First-principles data

Task: estimate the HSE06 hybrid DFT result for the Br_Te defect in InCuSTe [Cc] (1 out of 8).
Answer: computed widest gap near the Fermi level 0.757 eV and computed gap between filled and empty levels 0.000 eV